- ordered Sn0.5Ge0.5Te0.25S0.25Se0.5 (Pm, #6), periodic 3/3 multilayer: rev-vdW-DF2 mean interatomic distance between sulfur and its 3 nearest neighbouring atoms 2.625 Å, mean interatomic distance between tellurium and its 3 nearest neighbouring atoms 2.843 Å